First-principles data

Crystal, Space group, Case, Functional, Remark, Result
wurtzite-phase AlN(0001) film with top and bottom WSi2(110) electrodes shorted together, -, "8 cation planes thick, tetragonal WSi2 strained to fit the film, abrupt single-domain model, at the interface that the polarization points toward", r²SCAN+rVV10, not checked against measurements; an electrode reconstructed, d(outermost film cations–first electrode plane) 2.52 Å; intralayer buckling of the electrode's 1st layer 0.30 Å; net Bader charge on the half of the electrode adjacent to the interface -5.17 e/nm²; average net Bader charge of the outermost N in the film -2.39 e; max. height of film N above the film's terminating cation layer -0.55 Å
a-InGaZnO4 at a low density of 5.53 g/cm³, -, "Ga atom (bonded to 4 O; 3.41 Å from the defect) at interstitial H (charge -1; as a hydroxyl; nearest metals In at 2.6 Å, Ga at 2.6 Å, Ga at 3.1 Å, In at 3.3 Å and Ga at 3.4 Å)", r2SCAN, "not checked against measurements; a learned potential made the glass; metals trap two of the electrons, and in HSE06 such forms are almost never as stable as charge +1; without the cell's charged background, about 0.2 eV higher per unit of positive charge; with the core hole its sign may differ", initial-state Ga 1s core-level shift (CLS) from the mean Ga binding energy in the defect-free film 0.55 eV; change in the atom's initial-state Ga 1s binding energy on introducing the defect 0.22 eV
amorphous SiBCN network in which 8% of the atoms are hydrogen (simulation cell Si28B24N54C8H10), -, "reaction B-C + H2 → B-H + H-C of one molecule with one B-C bond, at one 1.42 Å bond picked for a low product, with the attacked B bonded to 1 N and 1 C, and the leaving C to 1 B and 2 Si at angles of 117° and 125° to the bond, in the product", r²SCAN+rVV10, the glass is a bond-switching model; other bonds change too; the attacked bond doesn't fully break, separation between the B under attack and the departing C 1.62 Å; B–H distance (attacked atom to the molecule's attacking atom) 1.20 Å; distance between the attacking H of the molecule and the transferred H 3.20 Å; distance between the leaving C and the transferred H 1.11 Å
otherwise H-covered Si(110), -, "reaction Si2H6(g) → SiH3* + SiH3* (dissociative adsorption) at two bonded surface atoms (bare Ge and bare Ge), 1.25 nm² cell", transition-state theory on HSE06-D3(BJ)//r²SCAN+rVV10 with a ωB97M-V cluster correction, r2SCAN+rVV10 missed its lab check on barriers, "log10 of the surface reaction rate constant in s⁻¹, starting from the adsorbed state, at 800 °C 7.6; log10 of the surface reaction rate constant in s⁻¹, starting from the adsorbed state, at 1000 °C 8.2"
Al(CH3CH(CH2)CH3)2I adsorbed on Al-terminated θ-CuAl2(001), -, -, rev-vdW-DF2, this method missed its lab check, "adsorption energy E_ads (negative = bound) -1.70 eV; formation energy relative to Al(s), CH4(g), HI(g) and H2(g) 2.40 eV"
"process e⁻ + CHF2OCH3 → CHF2O + CH3⁻ (dissociative attachment, gas phase)", -, parent molecule: difluoromethyl methyl ether, ωB97M-V//ωB97X-D3(BJ), not checked against measurements, thermodynamic energy threshold E_thr at 0 K 3.83 eV
Si(100)-(2×1) surface with every surface dimer terminated by one H per atom, -, "etch step (*Si)2(*SiH)GeH + F2(g) → (*Si)2GeHF + *SiHF (F2 breaking the Ge-Si dimer bond; Ge in place of the reacting Si atom), 1.18 nm² cell", r²SCAN+rVV10, -, ZPE(product) − ZPE(separated reactants) 0.08 eV
an O vacancy in amorphous Ga-Zn oxide (Ga:Zn = 2:1), -, 168-atom sample no. 1, DD-PBE0 + transition-state theory with r²SCAN prefactors, a learned potential made the glass; not checked against measurements, "activation energy for defect diffusion (charge +2, 100–400 °C) 2.10 eV; log10 of the diffusion pre-exponential factor D0 in cm²/s, charge state +2, 100 to 400 °C -1.3"
a-InGaZnO (In:Ga:Zn = 3:1:1), -, "O atom (bonded to 3 In and 1 Ga; 3.34 Å from the defect) at interstitial H (charge -1; as H on metal; nearest metals Zn at 1.7 Å, In at 1.9 Å, In at 3.0 Å, In at 3.3 Å and Ga at 3.4 Å)", LAK on r²SCAN geometries, such values missed their lab check; a learned potential made the glass; usually not the lowest form at this charge, C_Q(¹⁷O) 2.08 MHz
gas-phase dissociative ionization e⁻ + Cu(acac)(CNMe) → Cu(CNMe)⁺ + acac + 2 e⁻, -, "CNMe: methyl isocyanide, acac: acetylacetonato", PBE0-D3(BJ)//ωB97X-D3(BJ), not checked against measurements, thermodynamic energy threshold E_thr at 0 K 9.86 eV
baddeleyite-type hafnium oxide, -, "niobium–vacancy complex (Nb_Hf–V_O), on the O site with 3 Hf neighbours at a mean 2.08 Å, net spin 0 μB at charge +3 and 1 μB at charge +2", HISS, the pair isn't bound at some charges; such values missed their lab check, "structural relaxation energy of the q = +3 state from the atomic positions of the q = +2 state 1.15 eV; SHR in charge state +3, from the geometry of charge state +2 25; effective phonon energy ħΩ in charge state +3, along the +3/+2 configuration coordinate 41 meV; structural relaxation energy of the q = +2 state from the atomic positions of the q = +3 state 1.18 eV; SHR in charge state +2, from the geometry of charge state +3 24; effective phonon energy ħΩ in charge state +2, along the +3/+2 configuration coordinate 43 meV"
wurtzite GaN, P63mc, "Sn on Ga's site next to a vacancy of Ga, net spin 3 μB at charge +1 and 2 μB at charge 0", r2SCAN, "the spin is unsure; the carrier moves to other atoms on the way, and a lower barrier may exist; such barriers missed their lab check, and real ones can be far lower", "ΔEb for e⁻ capture (Marcus), initial charge state +1 1.58 eV"